Calculated properties

Formula & Space group & Case & Functional & Result \\
\hline
GeSi9 & I-4 & -1.6% biaxial strain in the (001) plane & GFN1-xTB (tight binding) & E(ε) − E(0) 4.698 meV atom⁻¹; mean in-plane stress σ$_∥$ (positive = tensile) -2.179 GPa \\
HfZnO$_3$ & R32, rhombohedral & +1.5% uniaxial strain parallel to [0001] & SevenNet-l3i5 (machine-learned potential) & E(ε) − E(0) 1.295 meV atom⁻¹; applied uniaxial stress (σ > 0 for tension) 2.307 GPa \\
B2 PdAl & Pm-3m & +1% biaxial strain in the (110) plane, other dimensions held & MEAM (force field) & E(ε) − E(0) 2.836 meV atom⁻¹; mean in-plane stress σ$_∥$ (positive = tensile) 3.338 GPa \\
ordered In$_{0.6}$Ga$_{0.4}$P$_{0.4}$As$_{0.6}$ & R3m, rhombohedral & (0001) in-plane biaxial strain of +0.5% & GGA-PBEsol & E(ε) − E(0) 0.538 meV atom⁻¹; mean in-plane stress σ$_∥$ (positive = tensile) 0.668 GPa \\